DFT-PBEsol predicts that Ta5TiC6 in C2/m, #12 ((001) in-plane biaxial strain of +3%, no out-of-plane cell relaxation) has a DOS within ~0.4 eV of E_F of 0.334 states/eV per atom, a strain energy of 44.27 meV atom⁻¹ and an average in-plane stress (σ_xx + σ_yy)/2 (tensile > 0) of 20.62 GPa.